Computed values

Rh2VAl (space group Fm-3m)
functional: DFT (PBE)
mean atomic volume: 13.9 Å^3/atom

CaSc2Te4 (space group R-3m)
functional: DFT (PBE)
mass density: 4.74 g/cc
ΔE vs. competing phases: 49 meV atom⁻¹
cohesive energy: 4.13 eV atom⁻¹